cubic RhCo<sub>7</sub> (space group Fm-3m, cubic) / PET-OMat-S (machine-learned potential) (remark: without LO-TO splitting) / highest Γ-point phonon frequency: 265 1/cm
TiWCoCu (space group Pmmm), +2% uniaxial strain along [001], other dimensions held / HISS (remark: without LO-TO splitting) / highest Γ-point phonon frequency: 345 1/cm
rhombohedral In<sub>5</sub>NP<sub>4</sub> (space group R3m, rhombohedral), ε_[0001] = -1.5%, uniaxial / r2SCAN (remark: without LO-TO splitting) / highest Γ-point phonon frequency: 514 1/cm
cubic TaCu<sub>3</sub> (space group Pm-3m, cubic), lattice parameters set to VCu<sub>3</sub> values / PBEsol (remark: without LO-TO splitting) / highest Γ-point phonon frequency: 221 1/cm
cubic ordered CsSr<sub>0.5</sub>Ca<sub>0.5</sub>H<sub>3</sub> (space group Fm-3m, cubic) / BEEF-vdW (remark: without LO-TO splitting) / highest Γ-point phonon frequency: 1187 1/cm
MgZn2O3 (space group I-4m2) / PBEsol (remark: without LO-TO splitting) / highest Γ-point phonon frequency: 579 1/cm
Pb4Zn2Se5Te (space group P-3m1) / PBEsol (remark: without LO-TO splitting) / highest Γ-point phonon frequency: 158 1/cm
orthorhombic KCN (space group Pmmn, orthorhombic), sheared by +6.75% between the [001] and [100] axes / r²SCAN+D3(BJ) (remark: without LO-TO splitting) / highest Γ-point phonon frequency: 2143 1/cm